DFT results

Compound	System	Theory	Remark	Result
reaction Ru(CH2CHCH2)2(cod)* → Ru(CH2CHCH2)(CH2CHCH)(cod)* + H* on Ru(0001)	cod: 1,5-cyclooctadiene	harmonic transition-state theory on r2SCAN+rVV10//rev-vdW-DF2	the same calculation in rev-vdW-DF2 missed its lab check on barriers; it probably has a faster way to split	log10 of the forward rate constant in s⁻¹ (200 °C) 11.6; log10 of the forward rate constant in s⁻¹ (300 °C) 11.8; log10 of the forward rate constant in s⁻¹ (400 °C) 12.0; log10 of the backward rate constant in s⁻¹ (300 °C, per site at unit coverages) -16.1; log10 of the reaction probability per collision from the gas (300 °C) 0.0
C2H4* → 2 CH2* on Rh(111)	-	harmonic transition-state theory on rev-vdW-DF2	this method missed its lab check on barriers	log10 of the forward rate constant in s⁻¹ (200 °C) 0.4; log10 of the forward rate constant in s⁻¹ (300 °C) 2.6; log10 of the forward rate constant in s⁻¹ (400 °C) 4.1; log10 of the backward rate constant in s⁻¹ (300 °C, per site at unit coverages) 3.4; log10 of the reaction probability per collision from the gas (300 °C) -2.9
elementary step MoO2(CH3)F* + * → MoO2F* + CH3* on Mo(110)	-	harmonic transition-state theory on optB88-vdW//rev-vdW-DF2	the same calculation in rev-vdW-DF2 missed its lab check on barriers	log10 of the forward rate constant in s⁻¹ (200 °C) 10.7; log10 of the forward rate constant in s⁻¹ (300 °C) 11.2; log10 of the forward rate constant in s⁻¹ (400 °C) 11.5; log10 of the backward rate constant in s⁻¹ (300 °C, per site at unit coverages) 5.4